Q: What does LAK on r2SCAN geometries give for an O atom (bonded to 4 Zn; 3.08 Å from the defect) at interstitial H (charge +1; as a hydroxyl; nearest metals Zn at 2.3 Å, Ga at 2.4 Å, Ga at 2.7 Å, Zn at 2.8 Å and Zn at 3.2 Å) in a-In–Ga–Zn–O with cation ratio In:Ga:Zn = 1:1:4 (remark: such values missed their lab check; a learned potential made the glass; includes a lasting rearrangement of the glass)?
A: The ¹⁷O NMR quadrupolar coupling parameter C_Q is -2.50 MHz.

Task: estimate the HSE06 on r2SCAN geometries result for an O atom (bonded to 2 Ga and 1 Zn; 3.58 Å from the defect) at interstitial H (charge +1; as a hydroxyl; nearest metals Ga at 2.4 Å, Zn at 2.6 Å, Ga at 2.6 Å, In at 2.7 Å and In at 2.7 Å) in amorphous InGaZnO4 (cooled at 270 K/ps) (remark: such values missed their lab check; a learned potential made the glass).
Answer: ¹⁷O NMR quadrupolar coupling parameter C_Q 5.59 MHz

Q: What does r2SCAN with semicore states give for an O atom (bonded to 2 In and 2 Ga at 1.85 to 2.43 Å) in a-In–Ga–Zn–O with cation ratio In:Ga:Zn = 2:1:1 (defect-free quenched configuration #7) (remark: such values missed their lab check; a learned potential made the glass)?
A: The ¹⁷O NMR quadrupolar coupling parameter C_Q is -3.31 MHz.

Q: What does r2SCAN give for an O atom (bonded to 3 In and 1 Ga; 3.27 Å from the defect) at interstitial H (charge +1; as a hydroxyl; nearest metals In at 2.6 Å, In at 2.6 Å, Ga at 2.8 Å, In at 2.8 Å and In at 3.2 Å) in amorphous oxide of In and Ga in the atomic ratio 3:1 (remark: such values missed their lab check; a learned potential made the glass; includes a lasting rearrangement of the glass)?
A: The ¹⁷O NMR quadrupolar coupling parameter C_Q is -2.03 MHz and the EFG asymmetry parameter η is 0.88.

Q: What does HSE06 on r2SCAN geometries give for an O atom (bonded to 1 Ga and 2 Zn; 3.93 Å from the defect) at interstitial H (charge +1; as a hydroxyl; nearest metals Zn at 2.4 Å, Zn at 2.4 Å, Zn at 2.6 Å, Zn at 2.8 Å and Zn at 2.8 Å) in amorphous oxide of Ga and Zn in the atomic ratio 1:5 (remark: such values missed their lab check; a learned potential made the glass; includes a lasting rearrangement of the glass)?
A: The ¹⁷O NMR quadrupolar coupling parameter C_Q is 5.52 MHz.

Q: What does r2SCAN give for an O atom (bonded to 1 In and 2 Zn; 3.43 Å from the defect) at an O vacancy (charge 0; the missing O was bonded to 1 In, 1 Ga and 2 Zn; nearest metals In at 1.4 Å, Zn at 1.8 Å, Zn at 2.6 Å, Ga at 3.0 Å and Ga at 3.6 Å) in a-In–Ga–Zn–O with cation ratio In:Ga:Zn = 3:1:2 (remark: such values missed their lab check; a learned potential made the glass)?
A: The ¹⁷O NMR quadrupolar coupling parameter C_Q is 3.24 MHz and the EFG asymmetry parameter η is 0.28.

Q: What does HSE06 on r2SCAN geometries give for an O atom (bonded to 1 In, 2 Ga and 1 Zn; 2.91 Å from the defect) at an O vacancy (charge +2; the missing O was bonded to 1 In and 2 Zn; nearest metals In at 2.1 Å, Zn at 2.3 Å, Zn at 3.0 Å, Ga at 3.3 Å and Zn at 3.4 Å) in a-In–Ga–Zn–O with cation ratio In:Ga:Zn = 1:3:6 (remark: such values missed their lab check; a learned potential made the glass)?
A: The ¹⁷O NMR quadrupolar coupling parameter C_Q is 2.17 MHz.

Task: estimate the HSE06 on r2SCAN geometries result for an O atom (bonded to 3 Ga; 2.91 Å from the defect) at an O vacancy holding one H (charge -1; as H on metal; the missing O was bonded to 3 Ga; nearest metals Ga at 1.7 Å, Ga at 1.8 Å, Ga at 2.5 Å, Ga at 3.0 Å and Ga at 3.7 Å) in Ga$_{2}$O$_{3}$ with an amorphous structure (remark: such values missed their lab check; a learned potential made the glass; metals trap two of the electrons, and in HSE06 such forms are almost never as stable as charge +1).
Answer: ¹⁷O NMR quadrupolar coupling parameter C_Q 6.57 MHz

Q: What does HSE06 on r2SCAN geometries give for an O atom (bonded to 2 Ga and 1 Zn; 3.09 Å from the defect) at an O vacancy (charge +2; the missing O was bonded to 2 In and 1 Ga; nearest metals Ga at 2.0 Å, Ga at 2.4 Å, In at 2.4 Å, In at 3.0 Å and Ga at 3.0 Å) in a-In–Ga–Zn–O with cation ratio In:Ga:Zn = 1:3:2 (remark: such values missed their lab check; a learned potential made the glass; includes a lasting rearrangement of the glass; the sign means little, as η is near 1)?
A: The ¹⁷O NMR quadrupolar coupling parameter C_Q is 5.58 MHz.

Q: What does LAK on r2SCAN geometries give for an O atom (bonded to 1 In, 1 Ga and 2 Zn; to 1 In, 1 Ga and 1 Zn without the defect; 3.96 Å from the defect) at an O vacancy holding two H (charge +2; as one H on metal and a hydroxyl; the missing O was bonded to 2 In and 2 Zn; nearest metals In at 2.0 Å, Zn at 2.5 Å, In at 2.8 Å, Zn at 3.1 Å and Zn at 3.5 Å) in amorphous In-Ga-Zn oxide (In:Ga:Zn = 1:1:2) (remark: such values missed their lab check; a learned potential made the glass)?
A: The ¹⁷O NMR quadrupolar coupling parameter C_Q is -2.53 MHz.

Task: estimate the LAK on r2SCAN geometries result for an O atom (bonded to 3 In and 1 Zn; to 3 In and 2 Zn without the defect; 3.13 Å from the defect) at an O vacancy (charge +2; the missing O was bonded to 4 In; nearest metals In at 2.1 Å, In at 2.3 Å, In at 2.6 Å, In at 2.7 Å and Zn at 3.0 Å) in amorphous oxide of In and Zn in the atomic ratio 1:1 (remark: such values missed their lab check; a learned potential made the glass; includes a lasting rearrangement of the glass).
Answer: ¹⁷O NMR quadrupolar coupling parameter C_Q 2.64 MHz

Task: estimate the HSE06 on r2SCAN geometries result for an O atom (bonded to 3 In; to 3 In and 1 Zn without the defect; 2.50 Å from the defect) at interstitial H (charge +1; as a hydroxyl; nearest metals Zn at 2.4 Å, Zn at 2.4 Å, In at 2.7 Å, In at 2.8 Å and In at 2.8 Å) in a-In–Ga–Zn–O with cation ratio In:Ga:Zn = 2:1:3 (remark: such values missed their lab check; a learned potential made the glass).
Answer: ¹⁷O NMR quadrupolar coupling parameter C_Q 2.89 MHz

Q: What does LAK on r2SCAN geometries give for an O atom (bonded to 2 In and 1 Ga; 2.96 Å from the defect) at interstitial H (charge +1; as a hydroxyl; nearest metals In at 2.6 Å, In at 2.6 Å, Ga at 2.7 Å, In at 3.1 Å and Zn at 3.2 Å) in a-In–Ga–Zn–O with cation ratio In:Ga:Zn = 10:1:1 (remark: such values missed their lab check; a learned potential made the glass)?
A: The ¹⁷O NMR quadrupolar coupling parameter C_Q is 4.84 MHz.

Q: What does LAK on r2SCAN geometries give for an O atom (bonded to 3 In and 1 Ga; 3.06 Å from the defect) at interstitial H (charge -1; as a hydroxyl; nearest metals Ga at 2.4 Å, In at 2.4 Å, Zn at 2.5 Å, Zn at 2.7 Å and In at 3.1 Å) in a-In–Ga–Zn–O with cation ratio In:Ga:Zn = 2:2:1 (remark: such values missed their lab check; a learned potential made the glass; metals trap two of the electrons, and in HSE06 such forms are almost never as stable as charge +1; includes a lasting rearrangement of the glass)?
A: The ¹⁷O NMR quadrupolar coupling parameter C_Q is 1.14 MHz.

Q: What does r2SCAN give for an O atom (bonded to 2 In and 1 Zn; 2.49 Å from the defect) at interstitial H (charge -1; as H on metal; nearest metals Zn at 1.6 Å, In at 2.1 Å, Zn at 2.5 Å, Ga at 2.5 Å and Zn at 3.2 Å) in amorphous In-Ga-Zn oxide (In:Ga:Zn = 2:1:2) (remark: such values missed their lab check; a learned potential made the glass; usually not the lowest form at this charge; includes a lasting rearrangement of the glass)?
A: The ¹⁷O NMR quadrupolar coupling parameter C_Q is 4.96 MHz and the EFG asymmetry parameter η is 0.45.

Task: estimate the HSE06 on r2SCAN geometries result for an O atom (bonded to 2 Ga and 1 Zn; 3.47 Å from the defect) at an O vacancy holding one H (charge +1; as H on metal; the missing O was bonded to 3 Ga; nearest metals Ga at 1.7 Å, Ga at 2.7 Å, Zn at 3.2 Å, Ga at 3.3 Å and Zn at 3.5 Å) in amorphous In-Ga-Zn oxide (In:Ga:Zn = 1:2:1) (remark: such values missed their lab check; a learned potential made the glass).
Answer: ¹⁷O NMR quadrupolar coupling parameter C_Q 5.27 MHz